Calculated properties

| formula | symmetry | system | theory | remark | result |
|---|---|---|---|---|---|
| amorphous InGaZnO4 (cooled at 270 K/ps) | - | O atom (bonded to 1 In, 1 Ga and 1 Zn; 2.77 Å from the defect) at interstitial H (charge -1; as H on metal; nearest metals In at 1.8 Å, Zn at 2.1 Å, In at 2.8 Å, Ga at 3.1 Å and Zn at 3.3 Å) | HSE06 on r2SCAN geometries | such values missed their lab check; a learned potential made the glass; usually not the lowest form at this charge; includes a lasting rearrangement of the glass | oxygen-17 quadrupolar coupling C_Q -3.39 MHz |
| α-quartz SiO2 | P3221 | Y on Si's site, charge +1, spin 1, about C1 symmetry, nucleus: O with 2 Si at 1.61 Å, 5.17 Å from the atom with the most spin | r2SCAN on HSE06 geometries | a lower, rearranged state exists | ¹⁷O quadrupole coupling constant -4.56 MHz; local spin population from Voronoi analysis 0.102 electrons |
| CsCl-type RuAl Σ3 (111)[1-10] symmetric tilt boundary with interstitial N | - | 3.24 solute atoms/nm² | DFT (r2SCAN) | the solute's site lies off the boundary plane | min. N-Al interatomic distance, d_min 1.84 angstrom; min. N-Ru interatomic distance, d_min 2.02 angstrom; net Bader charge of the N solute atom -1.77 e; expansion normal to the boundary relative to the clean boundary 0.20 angstrom |
| CH3CHCH2(ads) → CH3CCH2(ads) + H(ads) on the Co(0001) surface | - | - | optB88-vdW//rev-vdW-DF2 | the same calculation in rev-vdW-DF2 missed its lab check | transition-state energy relative to the adsorbed reactant 0.60 eV; E_TS relative to the gas-phase reactant -0.46 eV |
| m-HfO2 (011) slab in vacuum (P21/c, 5 cation layers) | - | before adsorption | r2SCAN+rVV10 | not checked against measurements | surface stress along the 5.09 Å cell edge (tensile positive) -0.58 N/m; surface stress perpendicular to the 5.09 Å cell edge (tensile positive) 4.20 N/m; shear surface stress abs(f_12) (axis 1 along the 5.09 Å lattice vector) 0.14 N/m |
| amorphous Al2O3 surface bearing 7.2 OH groups per nm² | - | reaction RuCpEt(CO)2 → Ru(C5H5)Et(CO)* + CO (RuCpEt(CO)2 = dicarbonyl(cyclopentadienyl)(ethyl)ruthenium), 10 Pa gas pressure, 1.11 nm² cell | transition-state theory on r2SCAN+rVV10 | this method missed its lab check on sticking probabilities; includes a surface proton's move; one patch of a glass that a learned potential made; the slab has a lower form; with estimated vibrations | log10 of the site-normalized net reaction rate in s⁻¹ at 150 °C, with competing channels neglected -16.6; log10 of the site-normalized net reaction rate in s⁻¹ at 250 °C, with competing channels neglected -13.8; log10 of the site-normalized net reaction rate in s⁻¹ at 350 °C, with competing channels neglected -11.8; log10 of the site-normalized net reaction rate in s⁻¹ at 450 °C, with competing channels neglected -10.4 |
| complexation of [MoO2Cl(OH)(H2O)2] by Cl⁻ in water that consumes H⁺ and yields [MoO2Cl2(H2O)2] plus H2O | - | - | ωB97M-V/SMD//B3LYP-D4 with 12 explicit outer waters | not checked against measurements, and ωB97M-V/SMD's mean absolute error on binding constants is 1.8 log units | base-10 logarithm of the equilibrium constant at 25 °C -6.1; standard reaction Gibbs energy at 25 °C 34.8 kJ/mol |
| aqueous [RuF2(OH)2(H2O)2]⁻ ion | - | octahedral structure, 2S + 1 = 2 | B3LYP-D4/C-PCM with no outer waters | - | length of the Ru–F bond 2.014 angstrom; r(Ru-OH) 2.017 angstrom; Ru–OH2 bond length 2.124 angstrom |
| Zn_Si defect 2.1 Å beneath the Sc-terminated (010) surface of ScSi | - | axes c < a < b | BEEF-vdW on rescaled rev-vdW-DF2 geometries | the same calculation in rev-vdW-DF2 missed its lab check on pure metals; run without spin, though it may be magnetic; reference state: run without spin, though it may be magnetic | segregation energy relative to the equivalent site 5.4 Å below the surface (negative if this site is favored) -0.16 eV |
| Ag at the Σ5 (001) twist GB in fcc Rh | - | one impurity atom per 0.72 nm² | DFT (r2SCAN) | only its sign was checked against measurements | Rice-Wang change in work of separation per solute atom, solute at its most stable site on either fracture surface (negative if embrittling) -0.65 eV; ΔW_sep (solute at its lowest-energy fracture-surface site) -0.14 J m⁻² |
| Ge(111) surface with H termination | - | neutral Sb atom on Ge's site, cell cross-section 1.25 nm² parallel to the surface | r2SCAN+rVV10 | this method missed its lab check | segregation energy from the eighth atomic layer to the top atomic layer (negative if favourable) 0.33 eV; segregation energy from the eighth atomic layer to the second atomic layer (negative if favourable) 0.12 eV; segregation energy from the eighth atomic layer to the third atomic layer (negative if favourable) 0.05 eV; segregation energy from the eighth atomic layer to the fourth atomic layer (negative if favourable) 0.04 eV; segregation energy from the eighth atomic layer to the top atomic layer, with that site's H gone to the gas as ½ H2 (negative if favourable) -1.28 eV |
| Sr-doped monoclinic HfO2 (P21/c) with Sr on 6.25% of cation sites and charge-compensating vacancies on 3.12% of O sites | - | epitaxial constraint: polar phase (001), biaxial strain 0%, orientation of lowest energy for this phase, 1 SQS, Hf30Sr2O62 | r2SCAN+rVV10 | - | mean Z* of Sr 2.63 e; mean Z* of Hf 5.08 e; mean Z* of O -2.54 e |
| Li2AuIn | F-43m | - | DFT (r2SCAN) | not checked against measurements | e-ph coupling constant 0.463; transport EPC constant λ_tr 0.457; logarithmic mean phonon energy, ω_log 9.87 meV |
| amorphous In-Ga oxide (In:Ga = 3:1) | - | O atom (bonded to 3 In and 1 Ga; 2.78 Å from the defect) at an O vacancy (charge +2; the missing O was bonded to 4 In; nearest metals In at 2.0 Å, In at 2.2 Å, In at 2.3 Å, In at 3.0 Å and Ga at 3.2 Å) | DFT (r2SCAN) | not checked against measurements; a learned potential made the glass; without the cell's charged background, about 0.2 eV higher per unit of positive charge; with the core hole its sign may differ | O 1s XPS binding energy shift (initial-state approximation) referenced to the mean of all O sites in the defect-free film 0.55 eV; ΔE_B(O 1s, initial state) with respect to the same site in the defect-free cell 0.32 eV |
| aqueous [AuCl2(OH)(H2O)] | - | square planar, singlet | ωB97M-V/SMD//B3LYP-D4 with no outer waters | - | lowest Wiberg index of any gold–chlorine bond 0.45; maximum Au–Cl bond order (Wiberg) 0.46; WBO(Au–OH) 0.60; Au–OH2 Wiberg bond index 0.26 |
| wurtzite Al0.75Sc0.25N alloyed with B at 8.33% of the cation sites | - | (0001) layer biaxially strained by 0%, one Al32Sc12B4N48 quasirandom cell, no configurational averaging | DFT (PBEsol) | not checked against measurements | unit-cell edge length a 3.211 angstrom; c 4.950 angstrom |
| Σ97 (5 5 12)[1-10] symmetric tilt grain boundary in bcc W | - | - | RPBE | not checked against measurements | ideal work of separation 4.94 J m⁻² |
| CoSi2 | - | open step along [11-2] on the (111) surface, fluorite structure, unreconstructed, terrace ending in a whole Si-Co-Si layer, one layer high, from the vicinal (132) surface with terraces 7.5 Å wide, lowest-energy edge termination in PBEsol at midway chemical potentials, whose least coordinated atom is Si with 5 neighbours, with 1 more Si atom per period than the crystal and its terraces would have | DFT (PBEsol) | such dipoles came out smaller than the few measured ones | step dipole moment per repeat unit (positive when it reduces the work function) 0.271 D |
| gas-phase dissociation ZnH(SMe)⁻ → Zn(SMe)⁻ + H | - | - | ωB97M-V//ωB97X-D3(BJ) | not checked against measurements | energy of dissociation at 0 K 1.77 eV |
| gas-phase DEA channel GeH3(SH) + e⁻ → GeH3 + SH⁻ | - | - | PBE0-D3(BJ)//ωB97X-D3(BJ) | not checked against measurements | 0 K thermochemical threshold energy 1.08 eV |
| h-boron nitride | - | hydrogen interstitial (H(i)), at the measured lattice, charge -1, C3v symmetry, local vibrational mode: the only one, mainly a stretch of B-H | DFT (r2SCAN) | - | harmonic frequency shift on replacing the defect's hydrogen with deuterium -691.2 cm^-1; H/D wavenumber ratio in the harmonic approximation on deuteration of the defect 1.371; harmonic isotope shift for ¹¹B → ¹⁰B at a B atom 1.21 Å from the defect's H 7.1 cm^-1 |
| Cl-covered Ge(111) | - | reaction H2(g) + Cl* → H* + HCl(g) (exchange with a surface group; the two bonds swap partners) at a surface Ge atom, 1.25 nm² cell | HSE06-D3(BJ)//r2SCAN+rVV10 with a CCSD(T) cluster correction | not checked against measurements | ΔE‡ (from the adsorbed state) 2.39 eV; apparent barrier referenced to separated reactants 2.35 eV; backward barrier from the adsorbed products 2.09 eV |
| gas-phase ion-pair formation e⁻ + MeCHO → CH3CO⁺ + H⁻ + e⁻ | - | parent molecule: acetaldehyde | PBE0-D3(BJ)//ωB97X-D3(BJ) | not checked against measurements | 0 K thermochemical threshold energy 10.12 eV |
| NH2 adsorbed on bare β-Ga2O3(010) | - | coverage 0.73 per nm², intact | RPBE-D3//r2SCAN+rVV10 | not checked against measurements; the gap nearly closes, so it's sensitive to the cell and method; the surface is metastable, as it has a lower form | electronic adsorption energy ΔE_ads, exothermic negative -2.91 eV |
| hybrid organosilica glass (SiCOH) with CH2 substituted for one in four bridging oxygens (simulation cell Si32C16O48H32) | - | one Xe atom | rev-vdW-DF2 on r2SCAN+rVV10 geometries | not checked against measurements; the glass is a bond-switching model | energy barrier for permeation from the gas phase to the highest saddle point on the most favourable path through the glass, median across 5 simulation cells 1.56 eV; median diffusion barrier over 5 cells (highest point on the lowest-barrier path through the glass, relative to the lowest-energy site) 1.70 eV |
| reaction Mo(CH2CHCH2)* + H* → Mo* + CH3CHCH2* on Mo(111) | - | - | rev-vdW-DF2 | this method missed its lab check; the saddle is only one stage's, and another may be higher; DFT didn't follow the whole path; the saddle is mainly another motion than the bond's breaking | barrier height from the separately adsorbed reactants 1.24 eV |
| hydrogen–selenium neutral-atom pair in isolation | - | lowest-energy electronic solution found, head-on encounter, energy as E_CM | scalar-relativistic MP2 | not checked against measurements | distance of closest approach at 1000 eV 0.1685 angstrom; distance of closest approach at 3000 eV 0.0873 angstrom |
| amorphous Si3N4 with 4.3 NH2 and 4.3 NH per nm² | - | (1-ethyl-1,4-cyclohexadiene)(ethylbenzene)ruthenium adsorbed, 1.16 nm² cell | HSE06-D3(BJ)//r2SCAN+rVV10 | not checked against measurements; crowded by its periodic images; one patch of a glass that a learned potential made; the slab has a lower form | adsorption energy for molecular (undissociated) adsorption, negative if favourable -1.16 eV |
| Al2Cl6 adsorbed on bare Cu(111) | - | coverage 1.14 per nm², intact | vdW-DF2 | the same calculation in r2SCAN+rVV10 missed its lab check; partly dissociated, with a bond stretched by over 18%; at best metastable, as a reacted form is lower in r2SCAN+rVV10 | electronic adsorption energy ΔE_ads, exothermic negative -0.77 eV |
| Si–N scission of a water-solvated silicon nitride cluster (Si(NH2)2F-NHSiH3) by HF in combination with the H3O⁺ cation | - | 3 extra explicit H2O, [preassociated etchant] = 1 M, associative mechanism | ωB97M-V/SMD//B3LYP-D4 | this method missed its lab check; in ωB97M-V/SMD it lies below a neighboring minimum, so is no barrier from that side | ΔG‡ for H transfer via TS3 measured from the separated reactants at 25 °C -104.3 kJ/mol |
| adlayer of CO on the Si-terminated (110) surface of Mo5Si3 | - | 1.01 nm² of surface per periodic cell | optB88-vdW//rev-vdW-DF2 | not checked against measurements | mean adsorption energy (per adsorbate, negative for favorable adsorption) at a surface density of 1.0 nm⁻² -1.61 eV; mean adsorption energy (per adsorbate, negative for favorable adsorption) at a surface density of 4.0 nm⁻² -1.45 eV; mean adsorption energy (per adsorbate, negative for favorable adsorption) at a surface density of 5.0 nm⁻² -1.34 eV; mean adsorption energy (per adsorbate, negative for favorable adsorption) at a surface density of 6.0 nm⁻² -1.25 eV; mean adsorption energy (per adsorbate, negative for favorable adsorption) at a surface density of 8.0 nm⁻² -1.12 eV; mean adsorption energy (per adsorbate, negative for favorable adsorption) at a surface density of 9.9 nm⁻² -0.98 eV |
| a free-standing (-111) film of 6 cation layers cut from monoclinic (P21/c) HfO2 | - | bare, doped with 1 La for Hf and 1 interstitial H per 44 Å² cell, dopants in the outermost cation layer | LDA on r2SCAN+rVV10 geometries | the same calculation in r2SCAN+rVV10 missed its lab check | segregation energy, E(La at site) − E(La at slab centre) -2.700 eV per La |